Simulation summary

Calculations on S trapped at a vacancy of Zr in ZrN [Fm-3m] (S next to 1 N, including the vacancy's formation, S taken from H2S with release of H2, removed Zr referred to the pure element) with RPBE on rescaled r²SCAN geometries (remark: not checked against measurements) yield a solution energy E_sol excluding zero-point energy of 6.01 eV and a ZPE-corrected solution energy (ZPE from r2SCAN) of 5.94 eV.
Calculations on Ga on C's site in W2C [P-31m] (the lowest of the inequivalent sites, rich limits set by the pure elements or spontaneous vacancies, ignoring other compounds) with optB86b-vdW on r²SCAN geometries (remark: not checked against measurements) yield a solution energy of Ga under W-rich conditions, relative to bulk Ga of 4.57 eV and a solution energy of Ga under C-rich conditions, relative to bulk Ga of 4.73 eV.